Simulation summary

Q: What does PBEsol on HSE06 geometries give for a chromium dopant on a silicon site ($\mathrm{Cr_{Si}}$) in 4H-carborundum (4H polytype, charge -2, spin 2, on the quasi-cubic site of Si, about C3v symmetry, nucleus: C with 4 Si at 1.87 to 1.92 Å, 4.8 Å from the atom with the most spin, mean of 3 alike)?
A: The ¹³C Fermi contact term a is 2.50 MHz, the ¹³C anisotropic hyperfine parameter b (A∥ = a + 2b) is 0.21 MHz and the net spin within the atom's Voronoi cell is 0.005 electrons.

Q: What does r²SCAN on HSE06 geometries give for a substitutional copper dopant ($\mathrm{Cu_{C}}$) in carbon in Fd$\bar{3}$m, cubic (charge -1, spin 1, about C2v symmetry, nucleus: C with 4 C at 1.54 to 1.56 Å, 2.86 Å from the atom with the most spin, mean of 2 alike) (remark: in a test radical the isotropic part was over 25% off the all-electron value)?
A: The ¹³C Fermi contact term a is 5.83 MHz and the ¹³C anisotropic hyperfine parameter b (A∥ = a + 2b) is 0.62 MHz.